{"formula": "trigonal aluminium vanadate", "sg": "P3₁21", "xc": "r2SCAN+U", "theoretical density [g/cm^3]": 2.54, "energy relative to competing phases [meV atom⁻¹]": 31}
{"formula": "Li2Cd3SiTe3S3", "sg": "P1", "xc": "r2SCAN", "average volume per atom [A^3/atom]": 26.1}
{"formula": "cubic LiTaCoGa", "sg": "F-43m", "case": "carriers: electrons", "xc": "a model fitted to full electron-phonon transport (PBEsol, on bands fitted to HSE06's, with spin-orbit coupling)", "maximum n-type power factor (direction-averaged, from a model fitted to full matrix elements) [μW/(cm K²)]": 23}
{"formula": "Mg2SnO4", "sg": "P4122", "xc": "r2SCAN", "formation energy per atom [eV atom⁻¹]": -2.51}